## amorphous HfO2 with 6.7 OH per nm², reaction O-H* + Mo(NtBu)2(NMe2)2 → O-Mo(NtBu)(NHtBu)(NMe2)2* (Mo(NtBu)2(NMe2)2 = bis(tert-butylimido)bis(dimethylamido)molybdenum), 2.39 nm² cell, gas at 10 Pa
transition-state theory on rev-vdW-DF2//r²SCAN+rVV10 results
remark: this method missed its lab check on sticking probabilities; one patch of a glass that a learned potential made; with estimated vibrations
log10 k_fwd (k_fwd in s⁻¹, adsorbed reactant) at 250 °C: 11.7